First-principles data

- ZnCdMg3SeTe4 in Cm, monoclinic: PBEsol density 4.511 g/cm³, mean distance to the nearest neighbour 2.661 Å, lattice constant a 23.28 Å, lattice constant b 4.424 Å, lattice constant c 6.231 Å, β of the conventional cell 105.5 °